Simulation summary

We ran r²SCAN on an O atom (bonded to 3 In and 1 Zn; 3.86 Å from the defect) at interstitial H (charge +1; as a hydroxyl; nearest metals Ga at 2.5 Å, Zn at 2.6 Å, In at 2.8 Å, In at 2.8 Å and In at 3.0 Å) in a-In–Ga–Zn–O with cation ratio In:Ga:Zn = 2:2:1 (remark: not checked against measurements; a learned potential made the glass; without the cell's charged background, about 0.2 eV higher per unit of positive charge; with the core hole its sign may differ) and found that its initial-state O 1s binding energy relative to the average for oxygen in the defect-free film is -0.19 eV and its initial-state chemical shift of the O 1s XPS binding energy from the same atom's defect-free value is 0.18 eV.
When an O atom (bonded to 1 In and 2 Ga; 3.97 Å from the defect) at interstitial H (charge -1; as a hydroxyl; nearest metals In at 2.7 Å, In at 2.7 Å, Ga at 2.9 Å, In at 3.0 Å and In at 3.0 Å) in amorphous ternary oxide containing indium and gallium in a mole ratio of 1 to 1 is calculated with r²SCAN (remark: not checked against measurements; a learned potential made the glass; metals trap two of the electrons, and in HSE06 such forms are almost never as stable as charge +1; without the cell's charged background, about 0.2 eV higher per unit of positive charge; with the core hole its sign may differ), the initial-state O 1s binding energy relative to the average for oxygen in the defect-free film is 0.31 eV and the initial-state chemical shift of the O 1s XPS binding energy from the same atom's defect-free value is -0.10 eV.
We ran r²SCAN on an O atom (neighbours Ga at 1.94 Å (which has 5 O), Zn at 2.01 Å (4 O), In at 2.12 Å (5 O), In at 2.20 Å (5 O); 3.3 Å from the defect) at interstitial H (charge -1; as H on metal; nearest metals Zn at 1.6 Å, Zn at 1.7 Å, In at 3.2 Å, In at 3.4 Å and Zn at 3.4 Å) in amorphous InGaZnO4 of low density (5.53 g/cm³) (remark: not checked against measurements; a learned potential made the glass; usually not the lowest form at this charge; without the cell's charged background, about 0.2 eV higher per unit of positive charge; with the core hole its sign may differ) and found that its initial-state O 1s binding energy relative to the average for oxygen in the defect-free film is -0.05 eV and its initial-state chemical shift of the O 1s XPS binding energy from the same atom's defect-free value is 0.36 eV.
We ran r²SCAN on an O atom (neighbours Zn at 1.89 Å (which has 4 O), In at 2.05 Å (4 O), In at 2.08 Å (5 O); 3.48 Å from the defect) at interstitial H (charge -1; as H on metal; nearest metals Zn at 1.7 Å, In at 2.0 Å, Ga at 2.9 Å, Zn at 2.9 Å and Zn at 3.2 Å) in a-In–Ga–Zn–O with cation ratio In:Ga:Zn = 3:1:2 (remark: not checked against measurements; a learned potential made the glass; usually not the lowest form at this charge; without the cell's charged background, about 0.2 eV higher per unit of positive charge; with the core hole its sign may differ) and found that its initial-state O 1s binding energy relative to the average for oxygen in the defect-free film is -0.11 eV and its initial-state chemical shift of the O 1s XPS binding energy from the same atom's defect-free value is 0.32 eV.